Compound  Space group  System  Method  Remark  Result
Ce-doped monoclinic Hf0.5Zr0.5O2 (P21/c) with 6.25% of cation sites substituted  -  +3% biaxial strain relative to the polar phase's (001) plane, lowest-energy orientation for this phase, one Hf15Zr15Ce2O64 SQS cell  r2SCAN+rVV10  -  mean net Bader charge of Ce 2.41 e; mean net Bader charge of Hf 2.72 e; mean net Bader charge of Zr 2.68 e; mean net Bader charge of O -1.34 e
one Ag atom replacing one Si atom 0.4 Å under the Si-terminated (10-12) face of NbSi2  -  -  BEEF-vdW on rescaled rev-vdW-DF2 geometries  the same calculation in rev-vdW-DF2 missed its lab check on pure metals  E_f(Ag_Si) with respect to solid Ag and Si 1.00 eV; energy change on moving the impurity to this site from an equivalent site 4.1 Å below the surface -1.64 eV
amorphous 2:1:2 indium-gallium-zinc oxide  -  Zn atom (neighbours O at 1.90 and 1.98 Å; H at 1.61 Å; nearest metal In at 2.82 Å; 1.61 Å from the defect) at an O vacancy holding one H (charge 0; as H on metal; the missing O was bonded to 2 In and 1 Zn; nearest metals Zn at 1.8 Å, In at 2.1 Å, In at 2.4 Å, Zn at 2.9 Å and Ga at 3.6 Å)  HSE06 on r2SCAN geometries  not checked against measurements; a learned potential made the glass; the isotropic part lacks core polarization; this form is never the stable one in HSE06  isotropic value of the ⁶⁷Zn hyperfine A tensor 131 MHz; principal ⁶⁷Zn HFCC (smallest in magnitude) 119 MHz; principal ⁶⁷Zn HFCC (middle in magnitude) 120 MHz; ⁶⁷Zn HFC tensor principal value of greatest magnitude 153 MHz
β-Si3N4(0001) bearing 6.0 NH2 groups and 6.0 NH groups per nm²  -  reaction N-Hf(NH2)2(NEtMe)* + NH3 → N-Hf(NH2)3* + HNEtMe (co-reactant's ligand exchange; following N-H* + Hf(NEtMe)4 → N-Hf(NEtMe)3* + HNEtMe and then N-Hf(NEtMe)3* + NH3 → N-Hf(NH2)(NEtMe)2* + HNEtMe and then N-Hf(NH2)(NEtMe)2* + NH3 → N-Hf(NH2)2(NEtMe)* + HNEtMe; the grafted Hf is bonded to one NH and one NH2 of the surface), cell cross-section 1.50 nm² parallel to the surface  transition-state theory on ωB97M-V//r2SCAN+rVV10  r2SCAN+rVV10 missed its lab check on barriers  common logarithm of the barrier-crossing frequency per free site, in s⁻¹, from the gas at 1 Torr and 100 °C -2.1; common logarithm of the barrier-crossing frequency per free site, in s⁻¹, from the gas at 1 Torr and 200 °C -1.2; common logarithm of the barrier-crossing frequency per free site, in s⁻¹, from the gas at 1 Torr and 300 °C -0.6; common logarithm of the barrier-crossing frequency per free site, in s⁻¹, from the gas at 1 Torr and 400 °C -0.1; log10 of the rate coefficient in s⁻¹ for crossing the barrier out of the adsorbed state at 100 °C 1.7; log10 of the rate coefficient in s⁻¹ for crossing the barrier out of the adsorbed state at 200 °C 4.0
InGaZnO4 (amorphous, bare surface)  -  surface Ga atom (bonded to 3 O, and to Cl of the adsorbate; 1.9 Å below the adsorbate-free surface's top heavy atom) beside reacted SiH2Cl2 (split into ClH2Si (on O and Zn) and Cl (on Ga)), θ = 0.86 nm⁻²  HSE06 ΔSCF on r2SCAN+rVV10 geometries  its lab check passed, but had no case like this; one small patch, and a learned potential made the glass; its calibration, in a metal, may not carry over; other products may be lower  Ga 2p3/2 binding energy (referenced to the vacuum level of the adsorbate-free surface, calibrated to one measured line) 1123.45 eV
amorphous Si2N2O (1.7 NH2/nm², 3.4 OH/nm², 3.4 NH/nm²)  -  reaction N-H* + GeH4 → N-GeH3* + H2, cell footprint 1.18 nm²  r2SCAN+rVV10  one patch of a glass that a learned potential made; the slab has a lower form  H-H separation at the saddle point (bond formed in the reaction) 1.82 Å; d_TS(Ge–N) of the bond formed in the reaction 1.99 Å; d_TS(N–H) of the bond cleaved in the reaction 1.04 Å; d_TS(Ge–H) of the bond cleaved in the reaction 2.28 Å; lower bound on the imaginary frequency of the transition state 375 cm-1
non-crystalline In-Zn oxide of metal composition In:Zn = 1:3  -  Zn atom (bonded to 4 O at 1.98 to 2.13 Å), undefected host, quenched structure no. 4  LAK on r2SCAN geometries  such values missed their lab check; a learned potential made the glass  C_Q(⁶⁷Zn) -18.4 MHz
single Bi adatom on a free-standing pristine 1T-TiS2 monolayer  -  as adsorbed  r2SCAN+rVV10  this method missed its lab check  d_⊥ from the sheet mid-plane 3.07 Å
reaction H2O* + O* → 2 OH* on Mo/Si-terminated tetragonal MoSi2(110)  -  -  r2SCAN+rVV10//rev-vdW-DF2  not checked against measurements  reaction energy relative to isolated adsorbed species, without coadsorbate interactions 0.01 eV
AlMe3 adsorbed on bare AlN(10-10)  -  coverage 1.08 per nm², intact  r2SCAN+rVV10  at best metastable, as a reacted form is lower in r2SCAN+rVV10  d_min(C_ads-Al_surf) 2.06 Å; d_min(Al_ads-N_surf) 1.89 Å; largest change in Al-C bond length on adsorption 0.350 Å; largest change in C-H bond length on adsorption 0.012 Å
amorphous In2O3  -  O atom (bonded to 4 In; to 3 In without the defect; 3.40 Å from the defect) at an O vacancy holding one H (charge -1; as H on metal; the missing O was bonded to 3 In; nearest metals In at 1.8 Å, In at 1.9 Å, In at 2.2 Å, In at 3.5 Å and In at 3.5 Å)  DFT-r2SCAN  such values missed their lab check; a learned potential made the glass; it may ionize in a larger cell; metals trap two of the electrons, and in HSE06 such forms are almost never as stable as charge +1  ¹⁷O C_Q -2.76 MHz; electric-field-gradient (EFG) asymmetry η 0.85
selenium–hafnium neutral-atom pair in isolation  -  most stable electronic state found within the spin-unrestricted approach  scalar-relativistic r2SCAN  -  ⟨S^2⟩ at 0.8 Å separation 0.00; ⟨S^2⟩ at 0.9 Å separation 2.00; ⟨S^2⟩ at 1 Å separation 2.00; ⟨S^2⟩ at 1.1 Å separation 2.19; ⟨S^2⟩ at 1.2 Å separation 2.43; ⟨S^2⟩ at 1.3 Å separation 6.01
c-elemental silicon  -  F interstitial adjacent to substitutional As, charge 0, atom: As with 4 Si at 2.41 to 2.63 Å, part of the defect  r2SCAN ΔSCF  such values missed their lab check; one k-point can split like atoms by about 0.3 eV  As 3d binding energy minus that of arsenic substituting for silicon in charge state +1 -0.73 eV; As 3d BE shift due to initial-state effects, relative to the As-on-Si defect at q = +1 -0.73 eV; core-hole screening contribution to the As 3d binding-energy shift with respect to substitutional As_Si with charge +1 0.00 eV
the reaction WOI* → WI* + O* on Si-terminated tetragonal WSi2(112)  -  -  harmonic transition-state theory on optB88-vdW//rev-vdW-DF2  the same calculation in rev-vdW-DF2 missed its lab check on barriers; the saddle has no imaginary mode on a rigid slab; the barrier may be too low, as DFT didn't follow the whole path  log10(k_f/s⁻¹) at 200 °C 0.6; log10(k_f/s⁻¹) at 300 °C 2.7; log10(k_f/s⁻¹) at 400 °C 4.2
gas-phase reaction Al(acac)I2 → Al(CH3)I2 + CH3C(O)CHCO  -  acac: acetylacetonate  r2SCAN+rVV10//PBE0-D3(BJ)  the same calculation in ωB97M-V missed its lab check on main-group barriers; the saddle lies below the separated products; a bond opens before this saddle, over an unknown barrier  activation enthalpy of an individual reaction step at 298 K 268.9 kJ/mol
silicon–krypton neutral-atom pair in isolation  -  lowest-lying state found, central collision (b = 0), energy in the centre-of-mass frame  scalar-relativistic Hartree-Fock  not checked against measurements  apsis of the collision at 1000 eV 0.509 Å; apsis of the collision at 3000 eV 0.332 Å
surface reaction CH3N(C)CH_ads → CH3NC_ads + CH_ads over Co(0001)  -  -  RPBE//rev-vdW-DF2  -  activation barrier relative to the adsorbed reactant 0.42 eV
NiSi2  Fm-3m  Ta on Ni's site  DFT-r2SCAN  not checked against measurements  elastic dipole P, with P_ij = P δ_ij (positive for expansion of the host) 15.9 eV
the gas-phase reaction InMe2(NHEt) → InMe2(NH2) + C2H4  -  -  ωB97M-V//PBE0-D3(BJ)  not checked against measurements  ΔrH(298 K) 62.5 kJ/mol; Δ_rG (298 K, 1 bar) 16 kJ/mol; Δ_rG (500 K, 1 bar) -18 kJ/mol; Δ_rG (700 K, 1 bar) -52 kJ/mol
substrate-free HfO2 film 8 cation layers thick, cut parallel to the (110) plane of the monoclinic P21/c crystal  -  after adsorption of 3 H2O per 38 Å² on each of the two surfaces  r2SCAN+rVV10  not checked against measurements  average bond length in cation layer 1 from the surface (averaged over both surfaces) 2.123 Å; average bond length in cation layer 2 from the surface (averaged over both surfaces) 2.125 Å; average bond length in cation layer 3 from the surface (averaged over both surfaces) 2.127 Å; average bond length in cation layer 4 from the surface (averaged over both surfaces) 2.127 Å
reaction SiH2SiH2* → 2 SiH2* on Si/Ti-terminated C54-TiSi2(131) (axes a < b < c)  -  -  harmonic transition-state theory on rev-vdW-DF2  this method missed its lab check on barriers; the saddle has no imaginary mode on a rigid slab; the barrier may be too low, as DFT didn't follow the whole path  log10(k_f/s⁻¹) at 200 °C 10.8; log10(k_f/s⁻¹) at 300 °C 11.1; log10(k_f/s⁻¹) at 400 °C 11.3; log10 of the reverse rate coefficient in s⁻¹ per surface site at 300 °C, for unit coverages of the reacting species 2.9
Cl on O's site in amorphous Ga-Zn oxide (Ga:Zn = 1:2)  -  at an O site originally bonded to Ga at 1.85 Å, Zn at 1.97 Å, Zn at 2.02 Å, Zn at 2.12 Å  HSE06 (relaxed in HSE06)  a learned potential made the glass; not checked against measurements; one site in one model  incorporation energy of ½Cl2 into the O vacancy (initial charge 0, final charge +1, Fermi energy at the CBM, negative if exothermic) -1.61 eV; incorporation energy of ½Cl2 into the O vacancy (initial charge +2, final charge +1, Fermi energy at the CBM, negative if exothermic) -2.26 eV
solid W(C12H18)(CO)3 (C12H18 has SMILES Cc1c(C)c(C)c(C)c(C)c1C)  -  molecular crystal, space group Pbca, 8 formula units per primitive cell, hypothetical packing copied from the Cr analogue  rev-vdW-DF2  -  crystal density 2.038 g cm⁻³; smallest unit cell dimension 13.552 Å; median(a, b, c) 13.608 Å; largest lattice constant 15.201 Å
reaction RhH(PF3)4(g) + 1/2 Si2H6(g) → RhSi(s) + 4 PF3(g) + 2 H2(g)  -  -  ωB97M-V with measured sublimation enthalpies and rev-vdW-DF2's formation energy of the solid  this method missed its lab check  enthalpy of reaction at 298 K -0.36 eV